formula & symmetry & functional & lowest optical-branch frequency at the BZ center (negative for an imaginary mode) [cm-1] \\
\hline
Co3O6Rb & C2/m, No. 12 & PET-OMat-S (machine-learned potential) & 36.27 \\
AuPdV & I4mm, No. 107 & r2SCAN meta-GGA & 92.03 \\
ordered SrMg0.8Zn0.2 & P4/mmm, No. 123 & DFT (PBEsol) & 41.65 \\
Pd2NiSb6 & P-31m & MACE-MPA-0 (machine-learned potential) & 51.71 \\
LaAg5Zn7 & C2 & r2SCAN meta-GGA & -41.21 \\
Ge2NiRuTi2 & Pmn21, No. 31 & PET-OMat-S (machine-learned potential) & 80.70 \\
CoCu2 & P-6m2, No. 187 & DFT (PBEsol) & 59.83 \\
Au3Hf2Rh & P4mm, No. 99 & DFT (PBEsol) & 71.02 \\